First-principles data

HSE06 hybrid DFT run on hexagonal CuGeU (P-6m2, hexagonal) (remark: doubtful: it includes the strain energy of another functional's geometry) finished: E_form = -0.52 eV per atom
r2SCAN meta-GGA run on orthorhombic AsGa3PSb (Pmn21, orthorhombic) finished: unit-cell edge length a = 4.067 Å, b-axis lattice constant = 12.22 Å, lattice constant c = 5.724 Å
DFT (PBEsol) run on orthorhombic CoTi (Pnma, orthorhombic), (010)-oriented surface, film 8.1 angstroms in thickness (remark: doubtful: this method may have relaxed the cell to another structure than the given one) finished: average DOS within approximately ±0.2 eV of the Fermi level = 1.084 states/eV per atom
r2SCAN meta-GGA run on hexagonal BaCu2Si (P63/mmc, hexagonal), (10-10)-oriented surface, film 10.7 angstroms in thickness finished: calculated E_gap = 0.00 eV
SevenNet-l3i5 (machine-learned potential) run on orthorhombic Si3Ti2 (Fmmm, orthorhombic), Sc at the Ti position (11-fold site), substituted fraction x = 1/12 finished: substitutional energy = -0.34 eV
DFT (PBEsol) run on YbNi4Au (F-43m), neutral Yb vacancy, 24-atom cell finished: spin polarisation in the vicinity of the Fermi level = -16.37 %, maximum local spin moment = 0.252 μB
MACE-MPA-0+D3(BJ) (machine-learned potential) run on rhombohedral CeN2Sr (R-3m, rhombohedral) finished: E_form = -1.35 eV per atom
PET-OMat-S (machine-learned potential) run on Ti6NbBi (Amm2), neutral He interstitial, 32-atom cell, from the pure elements finished: energy of formation = 1.27 eV
DFT (PBEsol) run on Cs3AuO (P63/mmc), (10-10) surface, 20.1 Å film finished: IP = 3.16 eV
HSE06 hybrid DFT run on LaPtGe3 (I4mm) (remark: doubtful: it includes the strain energy of another functional's geometry) finished: E_form = -0.85 eV per atom
HSE06 hybrid DFT run on hexagonal Ge2RuSc6 (P-62m, hexagonal), (10-10)-oriented surface, film 12.5 angstroms in thickness (remark: doubtful: it includes the strain energy of another functional's geometry) finished: surface formation energy = 1.26 J/m^2
r2SCAN meta-GGA run on monoclinic Bi2O10Se3 (C2/c, monoclinic), In at the Se position (4-fold site), substituted fraction x = 1/6 finished: calculated largest eigenvalue gap in the neighborhood of the Fermi level = 3.079 eV, calculated gap between the highest occupied and lowest unoccupied levels = 0.000 eV